Q: What does DD-r2SCANH with spin-orbit coupling give for Rb2CuTaS4 [Fddd]?
A: The excess of the least direct gap over the band gap by DD-r2SCANH is 0.33 eV.

Q: What does DD-r2SCANH with spin-orbit coupling give for Na₃LuTiO₅ [C2/m]?
A: The excess of the least direct gap over the band gap by DD-r2SCANH is 0.00 eV.

Q: What does DD-r2SCANH with spin-orbit coupling give for ZnAl₂As₄ [P2₁]?
A: The excess of the least direct gap over the band gap by DD-r2SCANH is 0.11 eV.

Task: estimate the DD-r2SCANH with spin-orbit coupling result for ordered KBr₀.₅Cl₂.₅ [P2₁/m].
Answer: excess of the least direct gap over the band gap by DD-r2SCANH 0.00 eV

Task: estimate the DD-r2SCANH with spin-orbit coupling result for K₂AgP [Cmcm].
Answer: excess of the least direct gap over the band gap by DD-r2SCANH 0.10 eV

Q: What does DD-r2SCANH with spin-orbit coupling give for SbF₃ [C2]?
A: The excess of the least direct gap over the band gap by DD-r2SCANH is 0.11 eV.

Q: What does DD-r2SCANH with spin-orbit coupling give for YbZrO₃ [R3c]?
A: The excess of the least direct gap over the band gap by DD-r2SCANH is 0.04 eV.

Task: estimate the DD-r2SCANH result for NaScS₂ [R-3m].
Answer: excess of the least direct gap over the band gap by DD-r2SCANH 0.94 eV

Task: estimate the DD-r2SCANH with spin-orbit coupling result for dolomite-type BaSn(BO₃)₂.
Answer: excess of the least direct gap over the band gap by DD-r2SCANH 0.28 eV

Q: What does DD-r2SCANH with spin-orbit coupling give for YBr₃ [R-3]?
A: The excess of the least direct gap over the band gap by DD-r2SCANH is 0.33 eV.

Q: What does DD-r2SCANH give for karrooite (MgTi2O5) [Cmcm]?
A: The excess of the least direct gap over the band gap by DD-r2SCANH is 0.05 eV.

Task: estimate the DD-r2SCANH with spin-orbit coupling result for K₂PdH₄ [I4/mmm].
Answer: excess of the least direct gap over the band gap by DD-r2SCANH 0.00 eV

Task: estimate the DD-r2SCANH with spin-orbit coupling result for Ba₂NI [P6₃/mmc].
Answer: excess of the least direct gap over the band gap by DD-r2SCANH 0.00 eV

Task: estimate the DD-r2SCANH with spin-orbit coupling result for Na2Ca3I8 [R-3m].
Answer: excess of the least direct gap over the band gap by DD-r2SCANH 0.00 eV

Q: What does DD-r2SCANH with spin-orbit coupling give for LaAgO₂ [R-3m]?
A: The excess of the least direct gap over the band gap by DD-r2SCANH is 0.00 eV.

Task: estimate the DD-r2SCANH with spin-orbit coupling result for In2HfCl6 [P-3m1].
Answer: excess of the least direct gap over the band gap by DD-r2SCANH 0.34 eV